DFT results

CHGNet 0.3.0 (machine-learned potential) gives Ba2BiVO6 [P4/mmm] (remark: without LO-TO splitting) an ω_max(Γ) of 659 cm^-1.